Calculated properties

Compound & Symmetry & System & measured & Method & Remark & Result \\
\hline
corundum-type indium oxide(0001) slab & R-3c & thickness t = 19.3 Å & - & DFT-PBEsol & - & surface energy σ 1.21 J/m^2 \\
Ge3Si3C2 & R3m & neutral germanium vacancy (VGe) (next to 1 C), supercell of 32 atoms & - & DFT (LDA) & - & electronic density of states near the Fermi level (within about 0.4 eV) 0.167 states/eV per atom \\
antimony telluride & Pnma & - & Sb2Te3 (R-3m): hole mass 0.34 m_e (300 K) & PBE+D3(BJ) & - & harmonic mean of the directional hole effective masses 1.282 mₑ \\
MoAsF & R3m & 2D slab, 2L & - & PBE+D3(BJ) & doubtful & E_vac − E_CBM 5.10 eV \\
CuAuTe(010) slab & Cmcm & thickness t = 13.3 Å & - & DFT-PBEsol & - & average nearest-neighbour interatomic distance 2.557 Å; film thickness (nucleus to nucleus) 12.46 Å; smallest interatomic separation 2.477 Å \\
Ti2CN & R-3m & neutral carbon-on-nitrogen antisite (CN), 28-atom simulation cell, with respect to the elemental phases & - & DFT-PBE & - & ΔE_f 1.70 eV \\
MgZnO2(11-20) slab & P3m1 & thickness t = 8.2 Å & - & BLYP & - & IP 5.50 eV \\
HfSnO4 & P21/m & neutral oxygen vacancy (VO) (next to 1 Hf and 3 Sn), 24-atom simulation cell, with respect to the elemental phases & - & MACE-MPA-0 (machine-learned potential) & - & ΔE_f 3.94 eV \\
ZrTi7N4 & Amm2 & - & - & DFT-PBE & - & cell volume per atom 12.9 Å³/atom \\
delafossite CuInO2 & R-3m & (11-20) surface, 6.7 Å film & - & DFT-PBE & - & IP 4.74 eV \\
HfSnS2Se2 & P2/m & 2D slab, 1-layer-thick film & - & rVV10 & - & work function φ 5.93 eV \\
HfAlN & Pmn21 & C substituting for N, 25% C & - & DFT-r2SCAN & - & electronic density of states near the Fermi level (within about 0.4 eV) 0.152 states/eV per atom \\